Task: estimate the DFT (r2SCAN) result for interstitial molybdenum in monoclinic hafnium(IV) oxide (space group P21/c) (total spin moment of 1 μB in the +5 charge state and 2 μB in the +4 charge state) (remark: the spin is unsure; an unsure charge correction).
Answer: ΔQ in the one-dimensional configuration coordinate diagram (+5/+4) 1.98 amu^½ Å and max. atomic displacement, +5/+4 0.10 Å